| Crystal | Symmetry | Functional | Remark | Energy of mixing ΔE$_{mix}$ (reference states: ScFePt$_2$ and ZrFePt$_2$, both in space group P4/mmm) [meV per atom] |
|---|---|---|---|---|
| Fe$_3$Pt$_6$Sc$_2$Zr | C2/m, monoclinic | SCAN+rVV10 | doubtful: it includes the strain energy of another functional's geometry | -11.88 |